Simulation summary

With WC, we obtain for Hg substituting for Zn in Au7Zn (space group Fm-3m) (1 in 4) a near-Fermi-level density of states (DOS, window half-width ≈ 0.4 eV) of 0.306 states/eV per atom.